Computed values

MgZn2SnPN5 (space group P21, monoclinic), Al_{Sn} center by r2SCAN+rVV10, against HSE06's band edges => Al's acceptor level above the valence-band top 0.55 eV, defect's deepest level, from the nearer band edge 0.55 eV